formula, space group, method, magnetic moment [Bohr magnetons per atom]
FeCoPt4Ni3, Cm, BEEF-vdW, 0.90